Formula	Space group	System	Functional	Remark	Migration barrier for diffusion within the (010) plane (without zero-point energy) [eV]	Migration barrier for diffusion within the (010) plane (with zero-point energy from r2SCAN) [eV]
ZrSi2 (zirconium disilicide)	Cmcm	migration of the argon interstitial, resting state: Ar_Si + kicked-out Si	PBEsol on rescaled r2SCAN geometries	not checked against measurements; the small cell strains the saddle, raising its energy; reaching this path from the most stable site may cost more	0.79	0.78
TiSi2 (titanium disilicide)	Cmcm	migration of the carbon interstitial	r2SCAN+rVV10 on rescaled r2SCAN geometries	not checked against measurements	1.73	1.69